Compound, Symmetry, Case, Method, Remark, Result
Ag2Te2Se, C2/m, "(100) surface, 3.5 Å film", mBEEF, -, density of electronic states g(E) within roughly 0.2 eV on either side of the Fermi level 0.497 states/eV per atom
NiSc2Mg, P4/mmm, -, PET-OMat-S (machine-learned potential), -, enthalpy of formation -0.28 eV atom⁻¹
Co4AlNiPt4, Cmmm, -, DFT-PBEsol, doubtful: the cell and its end members may not have kept one structure, energy relative to the composition-weighted average of Pt4NiAl5 and Pt4NiCo5 in their Cmmm forms -17.06 meV per atom
GeScBiTe4, I-4m2, -, vdW-DF3-opt1, -, enthalpy of formation -0.41 eV atom⁻¹